Computed values

| Compound | Symmetry | Case | Functional | Remark | Result |
|---|---|---|---|---|---|
| PtNi14Cu | Amm2 | neutral Ni vacancy (site 2 of 7), 48-atom cell | r2SCAN | doubtful | net spin magnetic moment per cell 30.24 μB |
| inverse Heusler CoFe2Ge | - | molybdenum-on-germanium substitution, 1-in-8 replacement | r²SCAN+rVV10 | doubtful: it includes the strain energy of another functional's geometry | substitutional energy 0.81 eV |
| CuLa3 (110) surface | P4/mmm, #123 | 7.7 Å slab | r2SCAN | - | surface formation energy 0.76 J/m² |
| Co4CuSc5 (101) surface | P4/mmm, #123 | 12.0 Å slab | PBEsol | - | surface formation energy 2.26 J/m² |
| Al3Cu4GaY2 | C222, #21 | silicon-on-aluminum substitution (4-fold site), 1-in-9 replacement | HSE06 | - | substitutional energy 0.02 eV |
| Fr2H6Pd (110) surface | Fm-3m, #225 | 12.8 Å slab | r2SCAN | - | surface formation energy 0.17 J/m² |
| Sc2C | P-3m1 | (10-10) surface, 14.2 Å film | LDA | - | DOS near E_F (about ±0.2 eV) 1.020 states/eV per atom |
| Ag2AuLa6 | P-3m1, #164 | - | PET-OMAD-S (machine-learned potential) | - | second-order elastic constant C44 2.76 GPa; ν (Hill average) 0.438; longitudinal wave speed c_L in a polycrystal 2.525 km s⁻¹; v_t (polycrystal) 0.841 km s⁻¹; θ_D from the mean sound velocity 93.17 K |
| HfIrRh2 | P4/mmm | Ag substituting for Rh, 1 in 16 | r2SCAN | - | a-axis lattice constant 3.923 angstrom; unit-cell edge length c 3.951 angstrom; ⟨d_NN⟩ (dopant site, 12-fold coordination) 2.811 angstrom; volume change per atom 0.591 % |
| 4H-ZnS | P63mc | W substituting for Zn (site 1 of 2), 1 in 16 | PBEsol | - | substitutional energy 4.62 eV |
| Ag3Au8Sr | Cm, #8 | lithium-on-silver substitution (next to 4 Ag and 12 Au), Li doping level: 11.1% | AM05 | - | DOS near E_F (about ±0.4 eV) 0.246 states/eV per atom |
| AlBiO3 | P4mm, #99 | titanium-on-aluminum substitution, 1-in-8 replacement | LDA | doubtful: it includes the strain energy of another functional's geometry | substitutional energy 0.47 eV |